Simulation summary

The band of the Ru-C stretch of CH bonded to two C and Ru (mixed with the skeletal bend at CH bonded to two C and Ru; one mode per cell) at the reacting site after the step Si-H* + Ru(EtCp)(dmpd) → Si-Ru(EtCp)* + Hdmpd (dmpd = 2,4-dimethylpentadienyl) on 2×1-reconstructed (100) face of silicon with one hydrogen atom chemisorbed on every dimer atom (1.2 nm² cell) was studied in r2SCAN+rVV10 (remark: the product may have lower forms), where its vibrational frequency in the harmonic approximation equals 422 cm^-1 and its harmonic wavenumber after deuteration (H → D) equals 392 cm^-1.
Within r2SCAN on HSE06 geometries, the Auᵢ defect in α-gallium nitride (charge +2, spin 1/2, about Cs symmetry, nucleus: N with 4 Ga at 1.92 to 1.95 Å, 2.91 Å from the atom with the most spin, mean of 2 alike) (remark: the sign means little, as η is near 1) is found to have a quadrupolar coupling constant C_Q for nitrogen-14 of 0.44 MHz.
Within optB88-vdW//rev-vdW-DF2, the reaction Al(C2H5)(EtCp)* → Al(C2H5)* + (EtCp)* on Al-terminated Ni2Al3(10-11) (remark: this method puts whole depositions too far uphill; an adsorbate's ring lies on the surface, and has nearly left its metal) is found to have a reaction energy for separately adsorbed reactants and products of -0.69 eV.
a shorted capacitor of polar (Pca21) HfO2 (001) between W(110) electrodes (8 cation planes thick, bcc W strained to fit the film, abrupt single-domain model, polarization counted from cubic fluorite, with 1/2 O added and 1/2 H added for each outermost cation at its top interface, polarized away from the top interface) was studied in LDA on r2SCAN+rVV10 geometries (remark: not checked against measurements), where its electric field across the film thickness (negative when opposing the polarisation) equals 1.7 MV/cm.
The Ru_Zn defect in B4 zinc oxide (charge 0, spin 2, about Cs symmetry, nucleus: Ru with 4 O at 2.08 to 2.21 Å, part of the defect and with the most spin) was studied in PBEsol on HSE06 geometries, where its N↑ − N↓ in the atom's Voronoi cell equals 3.111 electrons.
The bound N–vacancy pair, with the vacancy on the Mo site, in trimolybdenum silicide (Mo₃Si) (space group Pm3̄n) was studied in r2SCAN (remark: not checked against measurements), where its common logarithm of the vacancy content per matrix atom that puts half of the N in N–vacancy complexes at 100 °C equals -24.5, its common logarithm of the vacancy content per matrix atom that puts half of the N in N–vacancy complexes at 400 °C equals -13.8 and its common logarithm of the vacancy content per matrix atom that puts half of the N in N–vacancy complexes at 800 °C equals -8.8.
Within PBEsol on HSE06 geometries, As_Ga–Hᵢ in ZB gallium arsenide (charge 0, spin 1/2, about C3v symmetry, nucleus: Ga with 4 As at 2.44 to 2.45 Å, 2.45 Å from the atom with the most spin, mean of 6 alike) (remark: this charge is never the stable one) is found to have a N↑ − N↓ in the atom's Voronoi cell of 0.007 electrons.
Within LDA, Bi/Li-substituted CaTiO₃ in the perovskite structure (1 Ca-site Bi and 1 Ca-site Li per 8 f.u.) (lowest arrangement found, stress-free, space group Pm, pseudocubic axes a ≤ b ≤ c) (remark: the same calculation in PBEsol on the r2SCAN+rVV10 structure missed its lab check) is found to have an optical dielectric constant along the a axis of 6.46, a relative permittivity at optical frequencies for E ∥ b of 6.44 and a clamped-ion dielectric constant in the c direction of 6.23.
Within r2SCAN, an O atom (bonded to 2 Ga and 1 Zn; 2.80 Å from the defect) at an O vacancy holding one H (charge -1; as H on metal; the missing O was bonded to 3 Ga; nearest metals Ga at 1.5 Å, Ga at 2.0 Å, Zn at 2.7 Å, Ga at 2.8 Å and Zn at 3.4 Å) in amorphous Ga-Zn oxide (Ga:Zn = 2:1) (remark: not checked against measurements; a learned potential made the glass; metals trap two of the electrons; without the cell's charged background, about 0.2 eV higher per unit of positive charge; with the core hole its sign may differ) is found to have an initial-state O 1s core-level binding energy shift relative to the O average in the defect-free film of 0.00 eV and an initial-state ΔBE(O 1s) vs. the same atom without the defect of -0.02 eV.
The band of the O-H stretch of OH bonded to Ga (2 modes per cell) at the reacting site before the step Ga-O-H* + HfCl4 → Ga-O-HfCl3* + HCl (earlier: GaMe3 binds at O-H and loses Me as CH4, then H2O replaces the grafted group's Me with OH, releasing CH4 (twice)) on α-cristobalite SiO₂(101) surface with 4.9 single silanol groups per nm² (1.6 nm² cell) was studied in r2SCAN+rVV10 (remark: such values missed their lab check in r2SCAN+rVV10), where its harmonic vibrational frequency (intensity-weighted average) equals 3820 cm^-1, its Morse-corrected vibrational frequency equals 3635 cm^-1 and its harmonic wavenumber after deuteration (H → D) equals 2782 cm^-1.
An O atom (bonded to 2 Ga and 1 Zn; 2.47 Å from the defect) at interstitial H (charge -1; as a hydroxyl; nearest metals Zn at 2.2 Å, Ga at 2.5 Å, Zn at 2.5 Å, Zn at 2.7 Å and Ga at 3.0 Å) in amorphous ternary oxide containing gallium and zinc in a mole ratio of 1 to 1 was studied in LAK on r2SCAN geometries (remark: such values missed their lab check; a learned potential made the glass; metals trap two of the electrons; the sign means little, as η is near 1), where its ¹⁷O QCC (C_Q) equals 4.15 MHz.
An In atom (bonded to 7 O at 2.15 to 2.50 Å) in amorphous ternary oxide containing indium and zinc in a mole ratio of 2 to 1 (defect-free, quenched sample 4) was studied in LAK on r2SCAN geometries (remark: such values missed their lab check, which had only other elements; a learned potential made the glass), where its C_Q(¹¹⁵In) equals 134 MHz.
Within PBEsol on HSE06 geometries, C_O–Ti_Hf in m-hafnium oxide (charge +1, spin 1/2, on the O site with 3 Hf at a mean 2.08 Å, about C1 symmetry, nucleus: Ti with 1 C at 1.96 Å and 6 O at 1.99 to 2.23 Å, part of the defect, 1.96 Å from the atom with the most spin) (remark: transition-metal guests' couplings missed their lab check; this charge is never the stable one; the orbital term is left out, and may be large) is found to have an axial component of the ⁴⁷Ti hyperfine tensor, (A∥ − a_iso)/2 of 3.05 MHz.
Within TASK on r2SCAN geometries, α-Ga₂O₃ (R-3c) with Mo at 6.25% of the Ga positions and a dopant density of 2.6 × 10²¹ /cm³ (periodic array of neutral dopants, at the undoped r2SCAN lattice, no spin-orbit coupling) (remark: not checked against measurements) is found to have a calculated first moment of the majority-spin Mo d-derived in-gap band, measured from the VBM of 3.01 eV, a calculated lower edge of the majority-spin in-gap Mo d band relative to the VBM of 2.95 eV, a calculated top of the majority-spin-channel Mo d defect band in the gap, referenced to the VBM of 3.12 eV, an occupancy of the majority-spin in-gap Mo d level of 100 % and a share on Mo of the majority-spin Mo d level in the gap of 79 %.
A struck Al lattice atom in aluminum fluoride (AlF₃) (α-AlF3 structure, bonded to 6 F, 176-atom cell at 0 K, kicked along [1 -0.81 -0.19 0.09], 38° from pointing at a bonded neighbour, on a line that passes 1.0 Å from the F atom 3.4 Å ahead, one trajectory after a recoil of 42.8 eV) was studied in r2SCAN molecular dynamics, where its distance of the primary knock-on atom (PKA) from its initial position at 36.14 fs equals 3.35 angstrom, its distance of the primary knock-on atom (PKA) from its initial position at 55.73 fs equals 3.34 angstrom, its distance of the primary knock-on atom (PKA) from its initial position at 82.18 fs equals 3.65 angstrom, its distance of the primary knock-on atom (PKA) from its initial position at 120.06 fs equals 3.64 angstrom, its distance of the primary knock-on atom (PKA) from its initial position at 182.13 fs equals 3.17 angstrom and its distance of the primary knock-on atom (PKA) from its initial position at 269.69 fs equals 1.58 angstrom.
Within r2SCAN on r2SCAN+rVV10 geometries, a Cl atom (in Cl2P; bonded to P; one of 2 alike) of reacted PCl3 (split into Cl2P (on Ge) and Cl (on Ge)) on bare (100)-oriented germanium surface with asymmetric dimers in a primitive (2×2) pattern (coverage 0.78 per nm²) (remark: other products may be lower) is found to have a ground-state Bader charge of Cl of -0.57 e and a peak-to-peak variation of the initial-state chlorine 2p3/2 shift among like atoms of 0.11 eV.
The Co_Si defect in 3C-silicon carbide (space group F4̄3m) (3C polytype, charge -1, spin 2, about D2d symmetry) was studied in HSE06, where its total spin-up minus spin-down population of the C atoms equals 0.95 electrons, its total spin-up minus spin-down population of the Co atoms equals 2.82 electrons and its total spin-up minus spin-down population of the Si atoms equals 0.22 electrons.
the reaction in water in which H₂O₂, acting with the H₃O⁺ cation, oxidizes the In–As bond of In(OH)₂(H₂O)-AsH₂ (a molecular model of InAs) (3 further explicit waters, etchant at 1 mol/L, its parts already together, multistep oxidation) was studied in r2SCAN-D4/SMD//B3LYP-D4 (remark: this method missed its lab check; the change with temperature is unreliable; B3LYP-D4 and ωB97M-V disagree, so the saddle may be misplaced; the metal has fewer neighbors than in many solids, so may react far more easily than its film; the metal may hold too few waters; ωB97M-V's barriers on metals are below measured ones), where its log10 of the reaction rate per bond in 1/s from the Eyring equation at 80 °C with the preassociated etchant complex at 1 M equals 4.7.
(0001)-oriented wurtzite Al₀.₈₆B₀.₁₄N between shorted (111)-oriented tantalum electrodes (8 cation planes thick, ordered alloy with zigzag chains of the rarer cation, bcc Ta strained to fit the film, single domain, at the interface that the polarization points toward) was studied in r2SCAN+rVV10 (remark: not checked against measurements; an electrode reconstructed; an interface reacted), where its interplanar distance from the film's interfacial cation layer to the nearest electrode plane equals 2.01 angstrom, its first-layer buckling of the electrode equals 0.04 angstrom, its net charge of the nearer electrode half by Bader partitioning, normalised to interface area equals -0.91 e/nm², its average net Bader charge of the outermost N in the film equals -2.37 e and its maximum height of the film's N atoms above its outermost cation plane equals -0.24 angstrom.
ZnTe:Na (F-43m, N_Na = 5.6×10²⁰ cm⁻³, 3.12% of Zn sites) (periodic array of neutral dopants, at the undoped r2SCAN+rVV10 lattice, site symmetry -43m) was studied in r2SCAN (remark: not checked against measurements), where its mean NN distance d_NN of Na equals 2.840 angstrom, its Na offset from the regular lattice position equals 0.00 angstrom and its avg. NN bond length of the replaced host atom (undoped) equals 2.633 angstrom.
An O atom (of a hydroxyl; neighbours In at 2.25 Å (which has 3 O), In at 2.27 Å (6 O), In at 2.34 Å (6 O); H at 0.986 Å; 0.99 Å from the defect) at interstitial H (charge -1; as a hydroxyl; nearest metals In at 2.3 Å, Zn at 2.5 Å, In at 2.5 Å, In at 2.7 Å and Zn at 3.0 Å) in amorphous In-Ga-Zn oxide (In:Ga:Zn = 5:1:3) was studied in r2SCAN ΔSCF (remark: a learned potential made the glass; metals trap two of the electrons, and in HSE06 such forms are almost never as stable as charge +1; includes a lasting rearrangement of the glass; without the cell's charged background, about 0.2 eV higher per unit of positive charge), where its O 1s chemical shift in binding energy, referenced to the average of all O sites in the defect-free film equals 1.08 eV.
Within r2SCAN+rVV10//rev-vdW-DF2, the reaction Al(CH3)2(Cp)* → Al(CH3)(Cp)* + CH3* on Al-terminated D023-ZrAl3(110) (remark: this method puts whole depositions too far uphill) is found to have a reaction energy for separately adsorbed reactants and products of 0.04 eV.
Within LAK on r2SCAN geometries, an O atom (bonded to 2 Ga and 1 Zn; 2.45 Å from the defect) at an O vacancy holding one H (charge +1; as H on metal; the missing O was bonded to 2 Ga and 1 Zn; nearest metals Ga at 1.7 Å, Zn at 2.0 Å, Ga at 2.5 Å, Ga at 2.8 Å and Ga at 3.2 Å) in amorphous ternary oxide containing gallium and zinc in a mole ratio of 5 to 1 (remark: such values missed their lab check; a learned potential made the glass) is found to have a ¹⁷O QCC (C_Q) of 6.20 MHz.
the reaction SiHCl3* → SiHCl2* + Cl* on Si-terminated tetragonal MoSi2(112) precovered with 8.1 Cl per nm² (1.24 nm² cell) was studied in harmonic transition-state theory on RPBE//rev-vdW-DF2 (remark: the layer has a lower arrangement that the search missed; the surface itself rearranges; the layer rearranges into a higher form than its reference, and a lower one may exist; may include a further rebuilding of the surface), where its log10 of the unblocked reaction probability per gas-surface encounter at 300 °C (no blocking by the layer) equals -39.8.
Within HSE06 on r2SCAN+rVV10 geometries, (Mg, Ti)-codoped w-GaN with Mg on 16.7% and Ti on 16.7% of cation sites ((0001) film at +2% biaxial strain, one quasi-random Ga32Mg8Ti8N48 cell) (remark: this method missed its lab check) is found to have a calculated bandgap energy (counting any defect levels) of 2.8 eV.
A surface Au atom (bonded to 9 Au, and to Mo of the adsorbate; level with the adsorbate-free surface's top heavy atom; one of 2 alike) beside the adsorbed product of the step MoO2Cl2 → MoO2Cl* + Cl* on bare Au(111) (coverage 0.86 per nm²) was studied in PBEsol ΔSCF on r2SCAN+rVV10 geometries (remark: its lab check passed, but had no case like this; the real surface's full reconstruction is left out; the product may have lower forms), where its Au 4f7/2 core-level binding energy relative to E_F (calibrated against one experimental peak) equals 83.72 eV and its Au 4f7/2 chemical shift referenced to the substrate's own Au 4f7/2 line equals -0.23 eV.
Within HSE06, an interstitial H atom close to the interface between SiO₂ and 4H-SiC(11̄00) (1.8 Å into the amorphous SiO2 from interface 2, bonded to 1 O at charge +1, bonded to 1 O at charge -1) (remark: one site in one model; involves a charge that breaks a bond of the interface's own; the H stays a proton, with its electrons on the stack's own atoms; this method missed its lab check) is found to have an ε(+1/0) − E_VBM, 4H-SiC of 0.93 eV, a +1/0 charge-transition level with respect to the 4H-SiC CBM, positive below it of 2.20 eV, an E(+1/0) − E_V, with E_V of amorphous SiO₂ of 3.38 eV, a (+1/0) charge transition level below the CBM of amorphous SiO₂ of 4.09 eV, an ε(0/-1) − E_VBM, 4H-SiC of 1.50 eV and a 0/-1 charge-transition level with respect to the 4H-SiC CBM, positive below it of 1.63 eV.
Within DD-r2SCAN, the C_La defect in A-type lanthanum oxide (net spin 1 μB at charge -2 and 2 μB at charge -3, in a metastable form at charge -3) (remark: it has rearranged away from the named sites; one charge is never the lowest (negative U); the same atoms are lower as another defect; one vibration describes it poorly; the host also self-traps holes; such values missed their lab check) is found to have an emission FWHM at 0 K for hole capture in charge state -3 of 0.42 eV.
Within harmonic transition-state theory on RPBE//rev-vdW-DF2, the reaction Al(CH3CH(CH2)CH3)2(iPr-amd)* → Al(CH3CH(CH2)CH3)(iPr-amd)* + CH3CH(CH2)CH3* on Al/Cu-terminated η2-CuAl(001) (axes b < c < a) (iPr-amd: N,N'-diisopropylacetamidinate) (remark: the reactant is unbound in this method, so this means little) is found to have a log10 of the forward rate constant in s⁻¹ at 200 °C of 12.0, a log10 of the forward rate constant in s⁻¹ at 300 °C of 12.3 and a log10 of the forward rate constant in s⁻¹ at 400 °C of 12.5.
Si-Cl scission by HF₂⁻ (aq., Si(SiH₃)₃-Cl cluster for post-halogen-etch Si) (2 further explicit waters, etchant at 1 mol/L, associative path) was studied in DLPNO-CCSD(T)/CBS//B3LYP-D4 plus ωB97M-V/SMD solvation (remark: this method missed its lab check), where its Gibbs free energy of association of the separated reactants into the reactant complex at 25 °C equals 22.5 kJ mol⁻¹, its Gibbs free energy of the intermediate (adduct) relative to the separated reactants at 25 °C equals -4.8 kJ mol⁻¹ and its Gibbs free energy of the product complex relative to the separated reactants at 25 °C equals -19.0 kJ mol⁻¹.
Within HSE06, Mo interstitial migration in tetragonal germanium dioxide (path: the lowest for long-range travel along one line, charge +2) (remark: a rival form or path lies close; not checked against measurements) is found to have an activation volume for migration (positive when the barrier increases with pressure) of -4.0 Å³.
O_i defect in amorphous In-Ga oxide, cation ratio In:Ga = 1:1 (charge -1, with O bonded to Ga at 1.89 Å, Ga at 1.91 Å, In at 2.24 Å) was studied in r2SCAN (remark: a learned potential made the glass), where its atoms-in-molecules (AIM) charge on that oxygen atom equals -1.09 e.